Computed values

ordered Zr0.5Ti0.5GeSe in #99, on the lattice of ZrTiSi2Se2 by r2SCAN → Hill shear modulus 69.97 GPa, Hill-averaged Young's modulus 174.2 GPa, C11 257.4 GPa, C12 89.28 GPa, C13 90.89 GPa, C33 99.58 GPa